First-principles data

Q: What does r²SCAN+rVV10 give for the band of the antisymmetric C-H stretch of CH3 bonded to N (the higher in wavenumber of 2 such; 2 modes per cell) at the reacting site after the step O-H* + Hf(NEtMe)4 → O-Hf(NEtMe)3* + HNEtMe on Si(100)-2×1 saturated with one OH and one H per dimer (OH groups aligned on one side of the row) (1.2 nm² supercell) (remark: not checked against measurements; this method's intensities are noisy on Si and Ge, and weak ones by twofold or more; the product may have lower forms)?
A: The infrared intensity (per cell, field normal to the surface) is 24 km/mol.

Task: estimate the PBEsol result for the band of the symmetric C-H stretch of CH2 bonded to two C (mixed with the symmetric C-H stretch of CH3 bonded to O; one mode per cell) at the reacting site after the step O-H* + Si(nPr)(OMe)3 → O-Si(nPr)(OMe)2* + MeOH on OH-terminated amorphous SiO2 (4.1 OH nm⁻²) (1.5 nm² supercell) (remark: not checked against measurements; one small patch, and a learned potential made the glass; the product may have lower forms).
Answer: infrared intensity (per cell, field normal to the surface) 6.7 km/mol

Q: What does PBEsol give for the band of the twist of NH2 bonded to Hf and Si (mixed with the rock of NH2 bonded to Hf and Si; the lower in wavenumber of 2 such; one mode per cell) at the reacting site after the step N-HfCl3* + NH3 → N-HfCl2(NH2)* + HCl (earlier: HfCl4 binds at N-H and loses Cl as HCl) on β-Si3N4(0001) functionalized with NH2 at 6.0/nm² and NH at 6.0/nm² (1.5 nm² supercell) (remark: not checked against measurements; the product may have lower forms; rough, from few k-points)?
A: The infrared intensity (per cell, summed over both in-plane directions) is 35 km/mol.

Q: What does PBEsol give for the band of the symmetric Si-C stretch of CH3 bonded to Si (one mode per cell) at the reacting site after the step O-H* + SiMe3(NMe2) → O-SiMe3* + HNMe2 on Ge(100)-2×1 saturated with one OH and one H per dimer (OH groups aligned on one side of the row) (1.3 nm² supercell) (remark: not checked against measurements; the product may have lower forms)?
A: The infrared intensity (per cell, field normal to the surface) is 0.1 km/mol.